First-principles data

| crystal | space group | system | theory | remark | result |
|---|---|---|---|---|---|
| nitrogen–technetium neutral-atom pair in isolation | - | lowest-energy spin-unrestricted solution found | scalar-relativistic ωB97M-V | unlike r2SCAN's | net number of unpaired electrons at 0.15 Å 0.00; net number of unpaired electrons at 1 Å 0.00 |
| gas-phase dissociative ionization e⁻ + GaBr3(PMe3) → GaBr2(PMe3) + Br⁺ + 2 e⁻ | - | - | r2SCAN-D4//ωB97X-D3(BJ) | not checked against measurements | thermochemical threshold Eth(0 K) 15.62 eV |
| SiO2 layer on Si0.75Ge0.25(001) strained to match silicon in-plane | - | Si dangling bond (backed by two Si and one Ge, a centre of the Pb family) near the interface, 0.9 Å into the Si0.75Ge0.25 from interface 1, total charge 0, reaction: Si-H → bare Si + H in a nearby bond | HISS | one path at one site in one model; more than one step, with one saddle converged; the products have a lower arrangement; the same calculation in HSE06 missed its lab check | reverse barrier 0.67 eV |
| the aqueous cleavage of the Si-H bond of SiH(SiH3)2-H (a cluster model of silicon) by F⁻ | - | 1 further explicit water, etchant at 1 mol/L, associative path | LC-ωPBE-D3(BJ)/SMD//B3LYP-D4 | this method missed its lab check; the change with temperature is unreliable; with so few waters the separated reactants lie too high, so the etchant seems too reactive | decadic logarithm of the Eyring–Polanyi rate per bond in s⁻¹ at 80 °C with etchant at 1 mol dm⁻³ -0.3 |
| CoSi2 | Fm-3m | fluorite-type structure, in shear on (001) along [110], other stresses relaxed | r²SCAN | the structure may change to another form before the highest stress; past the first instability in r2SCAN | ε⊥ (normal to the slip plane) at shear strain γ = 31.5% -0.4 %; ε⊥ (normal to the slip plane) at shear strain γ = 35% 0.4 %; ε⊥ (normal to the slip plane) at shear strain γ = 38.5% 1.5 %; ε⊥ (normal to the slip plane) at shear strain γ = 40.2% 1.8 %; ε⊥ (normal to the slip plane) at shear strain γ = 42% 19.2 % |
| yttrium-substituted HfO2 in the ferroelectric o-phase (Pca21) with a cation doping level of 12.5%, a compensating vacancy concentration of 3.12% of O sites and sequential dopant filling of adjacent (001) cation layers | - | no applied stress, Hf28Y4O62 model cell, single-domain crystal, axis convention: 1 the longest axis, 3 parallel to P on the fluorite-referenced branch | HSE | not checked against measurements; a more distorted form of the stress-free polar phase is lower | elastic stiffness C11 352 GPa; elastic stiffness C22 395 GPa; elastic stiffness C33 395 GPa; elastic stiffness C23 131 GPa; elastic stiffness C13 104 GPa; elastic stiffness C12 139 GPa |
| Cu | Fm-3m | free-standing 0.62 nm thick (111) film, 3 atomic layers, with 9 N atoms/nm² adsorbed in an ordered layer on the top face | RPBE on rescaled r2SCAN geometries | this method missed its lab check on elements' work functions | mean work function φ (upper and lower surfaces) 5.42 eV |
| amorphous SiO2 with 4.1 OH per nm² | - | reaction [C6H4N3]* + MoO2Cl2 → Cl* + [C6H4N3]MoO2Cl at a full inhibitor layer of benzotriazole (bound by benzotriazole + OH* → C6H4N3* + H2O; 2.1 per nm²), less one molecule per cell,, 1.45 nm² cell | r2SCAN+rVV10 | an unconfirmed saddle; one patch of a glass that a learned potential made; the reference layer relaxed to a lower form; the slab has a lower form | r‡(Mo–N) for the reacting atoms 3.06 Å; r‡(Cl–Si) for the reacting atoms 2.18 Å; r‡(Mo–Cl) for the reacting atoms 2.72 Å; r‡(N–Si) for the reacting atoms 2.52 Å |
| gas-phase reaction CH2CHNH2 → CH2CHNH + H | - | - | rev-vdW-DF2//PBE0-D3(BJ) | - | enthalpy change for the reaction at 298 K 368.7 kJ/mol |
| ZnO | P63mc | wurtzite structure, in tension along [10-10], other stresses relaxed | GGA-PBEsol | - | true tensile stress at 15% strain 18.4 GPa; true tensile stress at 15.6% strain 18.2 GPa; true tensile stress at 16.2% strain 10.1 GPa; true tensile stress at 17.5% strain 11.0 GPa |
| β-NiAl | - | Si-on-Ni substitution | GGA-PBEsol | not checked against measurements | formation energy relative to the unstrained crystal at -1.5% hydrostatic volume strain 81 meV; formation energy relative to the unstrained crystal at +1.5% hydrostatic volume strain -80 meV; ΔEf at -2% biaxial strain in the (001) plane 52 meV; ΔEf at +2% biaxial strain in the (001) plane -105 meV; change in defect formation energy at -1% strain under uniaxial stress along [100] 7 meV; change in defect formation energy at +1% strain under uniaxial stress along [100] -14 meV |
| In-Ga-Zn oxide (amorphous, 10:1:1 metal atomic ratio) | - | O atom (bonded to 3 In and 1 Ga; 2.92 Å from the defect) at an O vacancy holding one H (charge -1; as H on metal; the missing O was bonded to 4 In; nearest metals In at 1.7 Å, In at 1.9 Å, In at 2.2 Å, In at 3.1 Å and In at 3.7 Å) | r²SCAN | not checked against measurements; a learned potential made the glass; it may ionize in a larger cell; metals trap two of the electrons, and in HSE06 such forms are almost never as stable as charge +1; without the cell's charged background, about 0.2 eV higher per unit of positive charge; with the core hole its sign may differ | O 1s binding energy shift without final-state effects, relative to the O average in the defect-free film 0.24 eV; defect-induced initial-state shift in the O 1s binding energy of the same atom -0.07 eV |
| cubic In2O3 (space group Ia-3) in which Sn replaces 3.12% of the In atoms (9.5×10²⁰ cm⁻³) | - | ordered neutral dopants, site CN = 6 (O neighbors), undoped-host lattice (r2SCAN), site sym. -3, w/o SOC | TASK on r2SCAN geometries | not checked against measurements; another form is close in energy, and other methods may prefer it | doping-induced valence band edge shift (aligned at the host cores) -0.042 eV; retained spectral weight at the valence band maximum (VBM) 96 %; proportion of the VBM wavefunction residing on Sn 0.1 %; CBM shift upon doping, with host-core alignment -0.134 eV; CBM spectral weight 99 %; Sn character of the CBM 2.8 % |
| amorphous HfAl2O5 network | - | reaction Al-O + H2O → Al-OH + H-O of one molecule with one Al-O bond, for cleavage of one typical Al–O bond of length 1.77 Å, Al center bound to 4 O, departing O bound to 2 Al and 1 Hf, angles at O of 113° and 142° to the bond | rev-vdW-DF2 on r2SCAN+rVV10 geometries | the same calculation in r2SCAN+rVV10 missed its lab check on reaction energies; a learned potential made the glass; other bonds change too; the search is unsure in glasses with a metal; the attacked bond doesn't fully break | ΔE_rxn (vs. free molecule + empty glass, negative = favourable) 0.50 eV |
| gaseous HfCl(NMe2)3 | - | name: chlorotris(dimethylamido)hafnium | r2SCAN-D4//ωB97X-D3(BJ) | not checked against measurements; the ion is at best metastable; a dipole-bound anion wouldn't show in this basis | EA_ad -0.34 eV |
| elementary step SiHCl* → SiCl* + H* on the Si-terminated (011) surface of IrSi (axes b < a < c) | - | - | rev-vdW-DF2 | the saddle has no imaginary mode on a rigid slab | TS Si···H distance (bond cleavage) 2.36 Å; net atomic Bader charges summed over the adsorbate in the transition state 0.23 e; ΔZPE‡ (forward) -0.04 eV |